First-principles data

When the point defect H<sub>i</sub> in InAs<sub>3</sub>O<sub>9</sub> (No. 166) is calculated with the study of a defect in DD-RSH-CAM (with r²SCAN+rVV10's lattice and size correction), the DD-RSH-CAM donor level of H<sub>i</sub> below the conduction band minimum is 0.06 eV, the deepest defect level from the nearest band edge (DD-RSH-CAM) is 0.06 eV and the formation energy of interstitial H⁺ with the Fermi level at the valence band maximum (DD-RSH-CAM, H<sub>2</sub> gas reference) is -4.42 eV.

When interstitial H in CdAs2O6 (P-31m) is calculated with a hydrogen-like model (on r²SCAN+rVV10's band mass) (remark: a hydrogen-like estimate), the DD-RSH-CAM donor level of H<sub>i</sub> below the conduction band minimum is 0.04 eV and the deepest defect level from the nearest band edge (DD-RSH-CAM) is 0.04 eV.

We ran the study of a defect in DD-RSH-CAM (with r²SCAN+rVV10's lattice and size correction) on the point defect H<sub>i</sub> in Ca<sub>5</sub>MgCd<sub>4</sub>O<sub>10</sub> (No. 12) and found that its DD-RSH-CAM donor level of H<sub>i</sub> below the conduction band minimum is 0.38 eV, its defect acceptor ionization energy E<sub>A</sub> − E<sub>V</sub> from DD-RSH-CAM is 4.58 eV, its deepest defect level from the nearest band edge (DD-RSH-CAM) is 0.38 eV and its formation energy of interstitial H⁺ with the Fermi level at the valence band maximum (DD-RSH-CAM, H<sub>2</sub> gas reference) is -2.42 eV.

When the point defect H<sub>i</sub> in LiGeO<sub>2</sub>F (No. 6) is calculated with a hydrogen-like model (on r²SCAN+rVV10's band mass) (remark: a hydrogen-like estimate), the DD-RSH-CAM donor level of H<sub>i</sub> below the conduction band minimum is 0.05 eV and the deepest defect level from the nearest band edge (DD-RSH-CAM) is 0.05 eV.

When interstitial H in Ca2CdO3 (C2/m) is calculated with the study of a defect in DD-RSH-CAM (with r²SCAN+rVV10's lattice and size correction), the DD-RSH-CAM donor level of H<sub>i</sub> below the conduction band minimum is 0.53 eV, the defect acceptor ionization energy E<sub>A</sub> − E<sub>V</sub> from DD-RSH-CAM is 4.71 eV, the deepest defect level from the nearest band edge (DD-RSH-CAM) is 0.53 eV and the formation energy of interstitial H⁺ with the Fermi level at the valence band maximum (DD-RSH-CAM, H<sub>2</sub> gas reference) is -2.36 eV.

When the point defect H<sub>i</sub> in arsenic(V) oxide (No. 15) is calculated with the study of a defect in DD-RSH-CAM (with r²SCAN+rVV10's lattice and size correction), the DD-RSH-CAM donor level of H<sub>i</sub> below the conduction band minimum is 0.55 eV, the defect acceptor ionization energy E<sub>A</sub> − E<sub>V</sub> from DD-RSH-CAM is 5.42 eV, the deepest defect level from the nearest band edge (DD-RSH-CAM) is 0.55 eV and the formation energy of interstitial H⁺ with the Fermi level at the valence band maximum (DD-RSH-CAM, H<sub>2</sub> gas reference) is -4.26 eV.

We ran the study of a defect in DD-RSH-CAM (with r²SCAN's lattice and size correction) on interstitial H in Ca3WO6 (P21/c) and found that its DD-RSH-CAM donor level of H<sub>i</sub> below the conduction band minimum is 1.38 eV, its defect acceptor ionization energy E<sub>A</sub> − E<sub>V</sub> from DD-RSH-CAM is 5.80 eV, its deepest defect level from the nearest band edge (DD-RSH-CAM) is 1.38 eV and its formation energy of interstitial H⁺ with the Fermi level at the valence band maximum (DD-RSH-CAM, H<sub>2</sub> gas reference) is -3.38 eV.